At the PBEsol level, In₅P₄Sb (100) (#119) (8.5 Å film) shows a mean nearest-neighbor separation of 2.554 angstrom, a slab thickness between the outermost nuclei of 7.642 angstrom and a minimum nearest-neighbour distance of 2.506 angstrom.
At the PBEsol level, ScHfSi (101̄0) (#194) (16.1 Å film) shows a mean nearest-neighbor separation of 2.748 angstrom, a slab thickness between the outermost nuclei of 15.29 angstrom and a minimum nearest-neighbour distance of 2.636 angstrom.
At the PBEsol level, the (001) surface of GeSiO4 (P-421m) (16.7 Å film) shows a mean nearest-neighbor separation of 1.797 angstrom, a slab thickness between the outermost nuclei of 15.53 angstrom and a minimum nearest-neighbour distance of 1.747 angstrom.
According to PBEsol, the (110) surface of YVO4 (I41/amd) (10.0 Å film) has a mean nearest-neighbor separation of 1.801 angstrom, a slab thickness between the outermost nuclei of 9.487 angstrom and a minimum nearest-neighbour distance of 1.699 angstrom.
At the PBE+D3(BJ) level, a free-standing 2D crystal of WMoSSe₃ (#31) (1 layer) shows a mean nearest-neighbor separation of 2.470 angstrom, a geometric thickness (center to center of the outermost atoms) of 3.408 angstrom, an a-axis length of 3.251 angstrom and a b lattice parameter of 5.629 angstrom.
According to PBE, Nb₂BP (112̄0) (#194) (6.7 Å film) has a mean nearest-neighbor separation of 2.280 angstrom, a slab thickness between the outermost nuclei of 5.232 angstrom and a minimum nearest-neighbour distance of 2.190 angstrom.
According to PBEsol, titanium ditelluride (001) (#227) (10.8 Å film) has a mean nearest-neighbor separation of 2.679 angstrom, a slab thickness between the outermost nuclei of 8.493 angstrom and a minimum nearest-neighbour distance of 2.616 angstrom.
According to PBEsol, the (101̄0) facet of zincite (zinc oxide) (8.4 Å film) has a mean nearest-neighbor separation of 1.904 angstrom, a slab thickness between the outermost nuclei of 6.580 angstrom and a minimum nearest-neighbour distance of 1.848 angstrom.